First-principles data

SrLaGe4 (space group P6/mmm), 2 + 2 superlattice | r²SCAN (remark: doubtful: it includes the strain energy of another functional's geometry) | heat of formation: -0.57 eV per atom
RbO (space group No. 71) | PBE (remark: doubtful: it includes the strain energy of another functional's geometry) | heat of formation: -0.94 eV per atom; vs experimental value: formation enthalpy = -472 kJ/mol for Rb2O2 (298 K)
K2TlInO2Se2 (space group Pmm2), 2 + 2 superlattice | PBEsol | heat of formation: -0.89 eV per atom
Mg2CdZnSe2S2 (space group No. 8), superlattice period 4 + 4 | MACE-MPA-0+D3(BJ) (machine-learned potential) | heat of formation: -0.97 eV per atom